DFT results

Compound  Space group  Case  Theory  Remark  Result
Heusler TiPd2Sn  #225  -  WC  -  ΔHf -0.6 eV per atom
LaZrCo2Ge2  P-3m1  -  DFT-PBEsol  without LO-TO splitting  highest Γ-point phonon frequency 237 cm⁻¹
Sr2InNbO6  #225  -  hybrid DFT (HSE06)  -  calculated bandgap 5.3 eV
Hg6S3Se2Te  R3m  -  DFT-PBEsol  -  volume per atom 28 Å3/atom
Na2ScMnSe4  #10  -  hybrid DFT (HSE06)  -  ΔHf -1.4 eV per atom
Al3PAsSb  #8  applied [010]–[001] shear of +6.75%  DFT (r2SCAN)  -  frequency of the lowest Γ-point optical mode (negative values denote imaginary frequencies) 54.78 cm⁻¹
Sc4NSe3  #65  -  DFT-PBEsol  -  frequency of the lowest Γ-point optical mode (negative values denote imaginary frequencies) 107.6 cm⁻¹; electron-phonon coupling strength λ 0.294; 300 K electron mean free path 5.388 nm
Ag2PbSe2Te  Cmc21  -  DFT-PBEsol  -  near-Fermi-level density of states (DOS, window half-width ≈ 0.4 eV) 0.519 states/eV per atom; modulus of rigidity (Hill average) 8.45 GPa; isotropic Young's modulus in the Voigt–Reuss–Hill (VRH) scheme 23.91 GPa; ν_VRH 0.415; aggregate compressional wave velocity VP 2.968 km/s; transverse acoustic velocity vT in polycrystalline form 1.130 km/s